Hf2PtSi2 in P21/m, no spin; r2SCAN; crystallographic density Dx: 12.27 g/cm³; E_coh per atom: 6.51 eV atom⁻¹; density of states at the Fermi level: 0.361 per eV per atom
HgZn2O3 in No. 15; r²SCAN+rVV10; heat of formation: -1.21 eV atom⁻¹
SrW5Si3 in No. 51; r2SCAN; average volume per atom: 17.8 Å^3/atom
Si2OF6 in R-3; diffusion Monte Carlo on cohesion (with LDA's fixed nodes); cohesive energy E_coh from diffusion quantum Monte Carlo: 5.35 eV atom⁻¹
Co3O2F4 in P42/mnm; r2SCAN; average volume per atom: 10.6 Å^3/atom
TiFeSb in No. 216, j: 0.4, double counting: fixed, bands: r2scan, kelvin: 600; r²SCAN+DMFT at 600 K with J = 0.4 eV and a fixed double counting; magnetic-ion contribution to the states at the poorer edge of the DMFT gap (0 if there is no gap or a wide band sets it): 0.00 %
BiFe2O5 in No. 55, double counting: following, bands: pbesol, kelvin: 600; PBEsol+DMFT at 600 K, paramagnetic; PM-phase electronic gap within DMFT: 0.2 eV; maximum persistent local magnetic moment along one axis in the paramagnetic state (DMFT): 4.62 μB; maximum instantaneous local moment along a single axis (DMFT): 4.66 μB
Ni7B in No. 63; r2SCAN; crystallographic density Dx: 8.85 g/cm³; energy above the lowest-energy combination of other phases: 61 meV/atom; E_coh per atom: 4.90 eV atom⁻¹; density of states at the Fermi level: 1.09 per eV per atom
monazite-type lead chromate; r²SCAN+rVV10; heat of formation: -1.80 eV atom⁻¹; vs observed: formation enthalpy -931 kJ/mol (298 K)
CaCu2O3 in No. 65; r²SCAN+U+rVV10; average volume per atom: 11.7 Å^3/atom
Ba2C3 in C2/m; r2SCAN; crystallographic density Dx: 4.39 g/cm³; E_coh per atom: 5.52 eV atom⁻¹
BiCo2GaO5 in No. 63; r²SCAN+U+rVV10; net magnetization: 0.00 μB per atom
MgSb2SiTe6 in No. 6, no spin; r²SCAN+rVV10; heat of formation: -0.24 eV atom⁻¹
TiMn3RuP4 in No. 11; r²SCAN+rVV10; average volume per atom: 13.9 Å^3/atom
rock salt barium selenide in No. 225; r²SCAN+rVV10; G: 24 GPa; Young's modulus of elasticity: 59 GPa
SrCdAlF7 in No. 62; PET-MAD, harmonic, on a structure that the potential relaxed and DFT didn't; frequency of the softest zone-centre optic mode with a machine-learning interatomic potential (negative when imaginary): 38 1/cm; highest Γ-point phonon frequency without LO-TO splitting (machine-learning potential): 672 1/cm; minimum phonon frequency over cell-doubling q-points with a machine-learned interatomic potential (negative values denote imaginary frequencies): 31 1/cm; most negative phonon frequency (MLIP, 0 if no imaginary modes): 0 1/cm; phonon ω_max (MLIP): 687 1/cm; average vibrational frequency calculated with a machine-learned force field: 282 1/cm